DFT results

Ca3Hg3Sb4 (space group I-43d), temperature: 300, bands: hse06, carriers: electrons, doping: 19 / AMSET without the carriers' screening of phonons (r2SCAN's bands fitted to HSE06's, with spin-orbit coupling) / mobility of electrons at 300 K by AMSET: 511 cm²/(V s) / mobility of electrons at 300 K by AMSET along the second-best axis: 511 cm²/(V s) / share of polar phonons in the pure crystal's scattering of electrons at 300 K: 94 % / rate at which polar phonons scatter electrons in the pure crystal at 300 K: 20.3 per ps / mobility with 10¹⁹ electrons per cm³ at 300 K by AMSET: 443 cm²/(V s) / conductivity with 10¹⁹ electrons per cm³ at 300 K by AMSET: 709 S/cm
Co3 Ge3 Ir1 Sb6 Te3 (space group R3̄, rhombohedral), temperature: 300, bands: hse06, carriers: electrons, doping: 19 / AMSET without the carriers' screening of phonons (r2SCAN's bands fitted to HSE06's, with spin-orbit coupling) / mobility of electrons at 300 K by AMSET: 240 cm²/(V s) / mobility of electrons at 300 K by AMSET along the second-best axis: 260 cm²/(V s) / share of polar phonons in the pure crystal's scattering of electrons at 300 K: 96 % / rate at which polar phonons scatter electrons in the pure crystal at 300 K: 11.8 per ps / mobility with 10¹⁹ electrons per cm³ at 300 K by AMSET: 155 cm²/(V s) / conductivity with 10¹⁹ electrons per cm³ at 300 K by AMSET: 249 S/cm
Hg1 Te6 (space group C2, monoclinic), temperature: 300, bands: hse06, carriers: electrons, doping: 19 / AMSET without the carriers' screening of phonons (r2SCAN's bands fitted to HSE06's, with spin-orbit coupling) / mobility of electrons at 300 K by AMSET: 109 cm²/(V s) / mobility of electrons at 300 K by AMSET along the second-best axis: 116 cm²/(V s) / share of polar phonons in the pure crystal's scattering of electrons at 300 K: 82 % / rate at which polar phonons scatter electrons in the pure crystal at 300 K: 31.5 per ps / mobility with 10¹⁹ electrons per cm³ at 300 K by AMSET: 97 cm²/(V s) / conductivity with 10¹⁹ electrons per cm³ at 300 K by AMSET: 155 S/cm
Au1 Cd1 Cu1 Si1 Te4 (space group I4̄, tetragonal), temperature: 300, bands: hse06, carriers: electrons, doping: 19 / AMSET without the carriers' screening of phonons (r2SCAN's bands fitted to HSE06's, with spin-orbit coupling) / mobility of electrons at 300 K by AMSET: 930 cm²/(V s) / mobility of electrons at 300 K by AMSET along the second-best axis: 902 cm²/(V s) / share of polar phonons in the pure crystal's scattering of electrons at 300 K: 92 % / rate at which polar phonons scatter electrons in the pure crystal at 300 K: 13.5 per ps / mobility with 10¹⁹ electrons per cm³ at 300 K by AMSET: 369 cm²/(V s) / conductivity with 10¹⁹ electrons per cm³ at 300 K by AMSET: 591 S/cm
Be1 H2 (space group P4₂/mnm, tetragonal), temperature: 300, bands: hse06, carriers: electrons, doping: 19 / AMSET (r2SCAN's bands fitted to HSE06's, with spin-orbit coupling) / mobility of electrons at 300 K by AMSET: 193 cm²/(V s) / mobility of electrons at 300 K by AMSET along the second-best axis: 244 cm²/(V s) / share of polar phonons in the pure crystal's scattering of electrons at 300 K: 36 % / rate at which polar phonons scatter electrons in the pure crystal at 300 K: 5.7 per ps / mobility with 10¹⁹ electrons per cm³ at 300 K by AMSET: 148 cm²/(V s) / conductivity with 10¹⁹ electrons per cm³ at 300 K by AMSET: 237 S/cm
Ga1 O4 Sb1 (space group I4₁md, tetragonal), temperature: 300, bands: hse06, carriers: electrons, doping: 19 / AMSET (r2SCAN's bands fitted to HSE06's, with spin-orbit coupling) / mobility of electrons at 300 K by AMSET: 276 cm²/(V s) / mobility of electrons at 300 K by AMSET along the second-best axis: 258 cm²/(V s) / share of polar phonons in the pure crystal's scattering of electrons at 300 K: 94 % / rate at which polar phonons scatter electrons in the pure crystal at 300 K: 22.3 per ps / mobility with 10¹⁹ electrons per cm³ at 300 K by AMSET: 170 cm²/(V s) / conductivity with 10¹⁹ electrons per cm³ at 300 K by AMSET: 273 S/cm
In1 Se2 Tl1 (space group I4/mcm, tetragonal) / AMSET without the carriers' screening of phonons (r2SCAN's bands fitted to HSE06's, with spin-orbit coupling) / mobility of electrons at 300 K by AMSET: 25 cm²/(V s) / peak power factor with electrons at 300 K by AMSET: 2.1 μW/(cm K²) / Seebeck coefficient with 10¹⁹ electrons per cm³ at 300 K by AMSET: -202 μV/K / peak figure of merit with electrons at 300 K for an assumed lattice: 0.05 / mobility of electrons at 300 K by AMSET along the second-best axis: 24 cm²/(V s) / rate at which polar phonons scatter electrons in the pure crystal at 300 K: 163.5 per ps; vs experiment: electron mobility 225 cm²/(V s)
N3 Rb1 Zr2 (space group P3̄m1, trigonal), temperature: 300, bands: hse06, carriers: electrons, doping: 19 / AMSET without the carriers' screening of phonons (r2SCAN's bands fitted to HSE06's, with spin-orbit coupling) / mobility of electrons at 300 K by AMSET: 93 cm²/(V s) / mobility of electrons at 300 K by AMSET along the second-best axis: 89 cm²/(V s) / share of polar phonons in the pure crystal's scattering of electrons at 300 K: 97 % / rate at which polar phonons scatter electrons in the pure crystal at 300 K: 36.4 per ps / mobility with 10¹⁹ electrons per cm³ at 300 K by AMSET: 66 cm²/(V s) / conductivity with 10¹⁹ electrons per cm³ at 300 K by AMSET: 106 S/cm
Ir4 La1 Sb9 Sn3 (space group R3, rhombohedral), temperature: 300, bands: hse06, carriers: electrons, doping: 19 / AMSET without the carriers' screening of phonons (r2SCAN's bands fitted to HSE06's, with spin-orbit coupling) / mobility of electrons at 300 K by AMSET: 35 cm²/(V s) / mobility of electrons at 300 K by AMSET along the second-best axis: 35 cm²/(V s) / share of polar phonons in the pure crystal's scattering of electrons at 300 K: 93 % / rate at which polar phonons scatter electrons in the pure crystal at 300 K: 69.2 per ps / mobility with 10¹⁹ electrons per cm³ at 300 K by AMSET: 33 cm²/(V s) / conductivity with 10¹⁹ electrons per cm³ at 300 K by AMSET: 53 S/cm
cubic Cs₂CuSbCl₆, temperature: 300, bands: hse06, carriers: electrons, doping: 19 / AMSET without the carriers' screening of phonons (r2SCAN's bands fitted to HSE06's, with spin-orbit coupling) / mobility of electrons at 300 K by AMSET: 23 cm²/(V s) / mobility of electrons at 300 K by AMSET along the second-best axis: 23 cm²/(V s) / share of polar phonons in the pure crystal's scattering of electrons at 300 K: 97 % / rate at which polar phonons scatter electrons in the pure crystal at 300 K: 189.9 per ps / mobility with 10¹⁹ electrons per cm³ at 300 K by AMSET: 21 cm²/(V s) / conductivity with 10¹⁹ electrons per cm³ at 300 K by AMSET: 33 S/cm
Ca3 Cu2 P4 Zn2 (space group P3̄m1, trigonal), temperature: 300, bands: hse06, carriers: electrons, doping: 19 / AMSET without the carriers' screening of phonons (r2SCAN's bands fitted to HSE06's, with spin-orbit coupling) / mobility of electrons at 300 K by AMSET: 63 cm²/(V s) / mobility of electrons at 300 K by AMSET along the second-best axis: 69 cm²/(V s) / share of polar phonons in the pure crystal's scattering of electrons at 300 K: 96 % / rate at which polar phonons scatter electrons in the pure crystal at 300 K: 36.0 per ps / mobility with 10¹⁹ electrons per cm³ at 300 K by AMSET: 42 cm²/(V s) / conductivity with 10¹⁹ electrons per cm³ at 300 K by AMSET: 68 S/cm
α-PbO2-type GeO2 (space group Pbcn), temperature: 300, bands: hse06, carriers: electrons, doping: 19 / AMSET (r2SCAN's bands fitted to HSE06's, with spin-orbit coupling) / mobility of electrons at 300 K by AMSET: 426 cm²/(V s) / mobility of electrons at 300 K by AMSET along the second-best axis: 421 cm²/(V s) / share of polar phonons in the pure crystal's scattering of electrons at 300 K: 88 % / rate at which polar phonons scatter electrons in the pure crystal at 300 K: 14.1 per ps / mobility with 10¹⁹ electrons per cm³ at 300 K by AMSET: 215 cm²/(V s) / conductivity with 10¹⁹ electrons per cm³ at 300 K by AMSET: 344 S/cm